Compound & Case & Method & Remark & Result \\
\hline
interstitial Na near the interface of SiO2 on Si3N4 & 2.9 Å into the amorphous SiO2 from interface 2, bonded to 6 O at charge +1 & TASK & one site in one model; shallow levels aren't counted & Fermi-level-independent charge state in the band gap of amorphous Si3N4 1 e \\
H-transfer step from adsorbed CH3C(O)2CHC(CH)O to the Ru(10-11) surface, CH3C(O)2CHC(CH)O* → CH3C(O)2CHC(C)O* + H* & - & RPBE//rev-vdW-DF2 & - & activation energy (Ea) relative to the adsorbed reactant state 0.48 eV \\
gas-phase ion-pair formation e⁻ + BCl3(thf) → BCl2(thf)⁺ + Cl⁻ + e⁻ & thf: tetrahydrofuran & B2GP-PLYP-D3(BJ)//ωB97X-D3(BJ) & not checked against measurements & thermodynamic energy threshold E_thr at 0 K 6.22 eV \\
amorphous InGaZnO4 (a-InGaZnO4) & O atom (bonded to 2 In and 1 Ga; 3.92 Å from the defect) at an O vacancy holding two H (charge 0; as two H on metals; the missing O was bonded to 3 In and 1 Zn; nearest metals In at 1.8 Å, Zn at 2.0 Å, In at 2.2 Å, In at 2.6 Å and Ga at 3.5 Å) & LAK on r2SCAN geometries & such values missed their lab check; a learned potential made the glass; includes a lasting rearrangement of the glass & ¹⁷O quadrupole coupling constant (C_Q) 5.34 MHz \\